Within r2SCAN+D3(BJ), a 2D form of mercury selenide (HgSe) (#62) (1 layer) (remark: doubtful: it relaxed to a cell whose proportions differ from the given one's by over 8%) is found to have a VBM depth below vacuum of 5.35 eV. Measurements on HgSe (F-43m) find an ionisation energy of 5.8 eV (photoelectric threshold).

Within r²SCAN, a 2D form of scandium(III) selenide (Sc2Se3) is found to have a VBM depth below vacuum of 6.69 eV.

K3Cl2I (11-20) (#164) (11.4 Å film) was studied in LDA, where its VBM depth below vacuum equals 5.39 eV.

Cd2SSe (001) (#59) (7.8 Å film) was studied in r²SCAN, where its VBM depth below vacuum equals 5.20 eV.

Within r²SCAN, Cu2CdGeSSe3 (010) (#8) (4.0 Å film) is found to have a VBM depth below vacuum of 5.78 eV.

SrCu2Se2 (11-20) (#164) (8.2 Å film) was studied in HISS+SOC, where its VBM depth below vacuum equals 4.61 eV.

The (110) surface of BeGeAs2 (I-42d) (3.8 Å film) was studied in PBEsol, where its VBM depth below vacuum equals 5.33 eV.

Al2PSb (11-20) (#160) (8.2 Å film) was studied in PBEsol, where its VBM depth below vacuum equals 5.13 eV.

A neutral C vacancy defect (Vac_C) (site 2 of 2) in a sheet of zinc tetracyanoborate (ZnB2C8N8) (19-atom cell) was studied in GAM (remark: doubtful), where its VBM depth below vacuum equals 8.44 eV.

The (100) surface of stannite Ag2CdGeSe4 (I-42m) (5.9 Å film) was studied in PBEsol, where its VBM depth below vacuum equals 5.53 eV.

The (100) facet of rubidium tin trichloride (RbSnCl3) (#11) (22.0 Å film) was studied in vdW-DF3-opt2, where its VBM depth below vacuum equals 6.01 eV.

Within r²SCAN, the (001) surface of GeSiO4 (P-421m) (16.8 Å film) is found to have a VBM depth below vacuum of 6.63 eV.

A film, in (100) orientation, of TlHBr2 (about 7 Å thick (on the ordered crystal's own axes)) was studied in BEEF-vdW, where its VBM depth below vacuum equals 6.29 eV.

Cd3O2Cl2 (001) (#14) (11.9 Å film) was studied in PBEsol, where its VBM depth below vacuum equals 6.41 eV.

Within SCAN+rVV10, the (11-20) surface of CsSnSb (P63mc) (9.0 Å film) is found to have a VBM depth below vacuum of 3.41 eV.

Within SG4, Ag2TeS (100) (#36) (11.1 Å film) is found to have a VBM depth below vacuum of 4.69 eV.